r2SCAN+rVV10 run on Y2GeO5(10-1) [C2/c] on Ag3PS4(100) [Pmn21] finished: work of separation = 0.53 J/m², shortest distance across = 2.17 Å, interface dipole = -0.10 eV
r2SCAN+rVV10 run on Im-3m Cr(110) on Pm-3m TbZn(110) finished: work of separation = 3.40 J/m², shortest distance across = 2.58 Å, contact potential = 1.18 eV
r2SCAN with HSE06 band edges run on ScB12 on H-terminated diamond(001) (remark: this method failed its lab check) finished: electron barrier = 4.92 eV, hole barrier = 0.37 eV
r2SCAN meta-GGA run on Al substituting for Si at the NiSi2(001)/Si(001) interface, 2D concentration of 0.84×10¹⁴ atoms per cm² (remark: the reference site may not be converged; an idealized interface; this method failed its lab check) finished: segregation energy (from the interior of Si) = -1.68 eV, segregation energy (from the interior of NiSi2) = 0.14 eV
r2SCAN meta-GGA run on crystalline MoWN2 on amorphous HfSiO4 with 2 O/nm² between them (remark: a learned potential made the glass) finished: work function of the parted electrode = 4.891 eV, unrelaxed work of separation = 1.625 J/m²
r2SCAN+rVV10 run on FeAl6(111) [Cmcm] on Si2CN4(100) [Aea2] finished: shortest distance across = 1.83 Å, interface dipole = -0.50 eV
HSE06 hybrid DFT run on P-4m2 InGaAs2(001) [zincblende (100)] on F-43m InAs(100), fit 4 (remark: not checked against measurements) finished: valence offset (film less substrate) = 0.06 eV, conduction offset (film less substrate) = 0.36 eV
r2SCAN with hybrid band edges run on amorphous Si0.8Al0.2O1.9 on InGaAs2 (remark: a learned potential made the glass; this method failed its lab check) finished: electron barrier = 4.375 eV, hole barrier = 4.082 eV